First-principles data

layered perovskite distrontium titanate by DFT-PBEsol -> static dielectric constant 63.2; vs measured: static permittivity 37 (ceramic, microwave frequency)
WPt2Al (space group P4/mmm) by TM -> DOS within ~0.2 eV of EF 0.664 states/eV per atom, average Fermi velocity 4.328 10⁵ m/s
PtPd2 (space group Cmcm), under uniaxial strain of -3% in the [001] direction by DFT-PBEsol -> DOS within ~0.2 eV of EF 1.861 states/eV per atom, strain energy 3.868 meV atom⁻¹, uniaxial stress (tension positive) -2.816 GPa
Ba2SrCdS4 (space group Cmmm) by DFT-r2SCAN -> density ρ 4.287 g/cm^3, mean NN distance 2.931 Å, lattice parameter a 8.641 Å, unit-cell parameter b 12.64 Å, c 4.275 Å, average distance from the Cd site to its 6 nearest neighbors 3.027 Å
InGaZnO4 (space group R3m), -0.75% uniaxial strain along [1-100] by DFT-PBEsol (remark: without LO-TO splitting) -> highest Γ-point phonon frequency 626 1/cm
In2Ga2AlSb5 (space group Imm2) by r2SCANh -> calculated Eg 0.91 eV
ScIn3AlN5 (space group R3m) by DFT-r2SCAN -> frequency of the lowest Γ-point optical mode (negative values denote imaginary frequencies) 55.47 1/cm
CuTl3As2Se2 (space group P-4m2) by DFT (LDA) (remark: doubtful: it includes the strain energy of another functional's geometry) -> enthalpy of formation -0.01 eV/atom
Ba4PbO5 (space group I4), +3% biaxial (001) strain at constant perpendicular cell length by DFT-r2SCAN -> calculated direct band gap 3.160 eV
Mg2AuIn (space group Fm-3m) by DFT-HSE06 -> DOS within ~0.2 eV of EF 0.283 states/eV per atom
Na2SrGeBr6 (space group R3) by DFT-r2SCAN -> effective mass of electrons 1.33 m0
Ba4Pt (space group P2/m) by PET-OMat-S (machine-learned potential) -> enthalpy of formation -0.40 eV/atom
Sr2CrO2Cl2 (space group I4/mmm), lattice fixed to that of Sr2CoO2Cl2 by PBEsol+SOC -> magnetization M 0.57 μ_B/atom
Zn8Al (space group I4/mmm) by HSE03 -> DOS within ~0.2 eV of EF 0.268 states/eV per atom
HfPt3S3Se5 (space group Pm) by r2SCAN+D3(BJ) -> frequency of the lowest Γ-point optical mode (negative values denote imaginary frequencies) 20.74 1/cm
SnSiGe2 (space group Pm) by PET-OMAD-S (machine-learned potential) -> enthalpy of formation 0.08 eV/atom